Simulation summary

Crystal; Space group; Case; Theory; Remark; Result
La1 Sb1 Se1; #129; face: (1 0 0); r2SCAN+rVV10; -; (100) surface energy (lowest-energy termination) 0.92 J/m^2
C10 Ga3 In1 Sn1 Ta14; #156; -; DFT-r2SCAN; -; "⟨γ⟩_Wulff 1.19 J/m^2; percentage area of the main crystallographic form in the equilibrium habit 62 %; Wulff shape flatness 2.98; particle elongation (Gibbs–Wulff construction) 1; sphericity of the equilibrium crystal shape 0.72; formation energy of a 5-nanometer particle -0.434 eV/atom"
Cs2 Li2 S1 Se1; #12; -; DFT-HSE06; -; calculated band-gap energy 2.51 eV
Al1 Ca1 Ni4; #65; -; DFT-PBEsol; -; "mass per unit volume 6.07 g/cm³; DOS(EF) 0.69 per eV per atom"
Si1 Ta2; #129; nonmagnetic calculation; DFT-r2SCAN; -; V/N 16.5 Å^3/atom
B2 Li1 N4 P1; #121; (100) slab; DFT-r2SCAN; -; specific surface energy 1.38 J/m^2
Bi4 Pb3 Pd3; #83; (111) slab; DFT-r2SCAN; -; specific surface energy 0.49 J/m^2
Cu1 Sb1 Te1; #109; -; DFT-r2SCAN; -; bulk modulus 54 GPa
Al1 Ir1 O3; #194; (10-16) slab; DFT-r2SCAN; may be polar; specific surface energy 2.33 J/m^2
Au2 La1 Pt3; #160; (10-14) slab; DFT-r2SCAN; -; specific surface energy 1.40 J/m^2
Ba2Sc2(B2O5)(BO3)2; C2/c; -; DFT-r2SCAN; -; "mass per unit volume 4.14 g/cm³; decomposition energy ΔEd (compound minus competing phases) -4 meV/atom; cohesive energy (E_coh) 6.75 eV/atom"
Mo1 O3 Sc1; #62; (010) slab; DFT-r2SCAN; perhaps lowered by a distortion; specific surface energy 1.52 J/m^2